DFT results

Crystal, System, Functional, Remark, "Log10 of the rate constant of crossing the barrier in s⁻¹ (from the adsorbed state, 1000 °C)"
otherwise H-saturated Si(001)(2×1) containing rebonded SB steps, "reaction Ge2H6(g) → Ge2H5* + H* (dissociative adsorption) at two neighbouring rebonded atoms at a step's foot (bare Si and bare Si), 4.73 nm² cell", transition-state theory on HSE06-D3(BJ)//r2SCAN+rVV10, r2SCAN+rVV10 missed its lab check on barriers; the saddle may be that of another motion, 11.8